1. SmPdCd (space group P-62m): DFT-r2SCAN shear modulus 26 GPa, Young's modulus 70 GPa
2. Zr3Ru (space group Cmcm), (010) surface: DFT-r2SCAN surface energy 1.53 J/m2
3. tetragonal Sr4Nb3O10 (space group I4/mmm): r2SCAN, for the best-conducting or the mean polarisation energy of the lowest plasmon for the best-conducting or the mean polarisation 2.06 eV
4. triclinic K2SnSe3 (space group P-1): r2SCAN+rVV10 lattice thermal conductivity along a at 300 K by the Boltzmann equation in r2SCAN 0.60 W/(m K), lattice thermal conductivity along b at 300 K by the Boltzmann equation in r2SCAN 0.59 W/(m K), lattice thermal conductivity along c at 300 K by the Boltzmann equation in r2SCAN 0.67 W/(m K), free path beyond which half of the heat is carried at 300 K by the Boltzmann equation in r2SCAN 9.8 nm, mean lattice thermal conductivity with one isotope of each element at 300 K by the Boltzmann equation in r2SCAN 0.63 W/(m K), share of the heat-carrying phonons' scattering that is by four-phonon collisions at 300 K by the Boltzmann equation in r2SCAN 15.0 %